| formula | space group | system | functional | shortest Bi–Bi distance [Å] |
|---|---|---|---|---|
| titanium bismuth gallium nitride Ti7BiGa4N4 | P-3m1 | long dopant–dopant distance | r2SCAN | 5.395 |